Calculated properties

formula & system & theory & remark & energy of the heaped or upright form less the flat-lying form [eV] \\
\hline
Al_6 cluster on the clean Ti-terminated TiN(111) surface & unreacted with the surface & RPBE & the same calculation in r2SCAN+rVV10 missed its lab check; a larger cell may hold a lower, longer shape; the slab's magnetism may be an artefact & 1.05 \\
manganese cluster (n = 2) on a monolayer MoS2 support & unreacted with the surface & r2SCAN+rVV10 & this method missed its lab check; rests on an intact structure that is metastable against reacting with the surface & 0.57 \\
a 5-atom Pd cluster on Ru(0001), with a quarter layer of O in hcp hollows (2×2) & unreacted with the surface & DFT-PBEsol & the same calculation in r2SCAN+rVV10 missed its lab check; a larger cell may hold a lower, longer shape; rests on an intact structure that is metastable against reacting with the surface & 1.04 \\
Ni_3 cluster on the clean α-Al2O3(0001) surface & unreacted with the surface & DFT-PBEsol & the same calculation in r2SCAN+rVV10 missed its lab check; the heaped form may be barely stable, or a saddle; the flat form isn't level & 0.65 \\
Ir_4 cluster on α-cristobalite SiO2(101) with 4.9 single silanols per nm² & unreacted with the surface & rev-vdW-DF2 & the same calculation in r2SCAN+rVV10 missed its lab check; may include a change of the surface itself; rests on an intact structure that is metastable against reacting with the surface; the flat form isn't level & -0.23 \\
Rh6 cluster adsorbed on the bare theta-TaN(0001) surface with Ta termination & unreacted with the surface & RPBE & the same calculation in r2SCAN+rVV10 missed its lab check; a larger cell may hold a lower, longer shape & 3.66 \\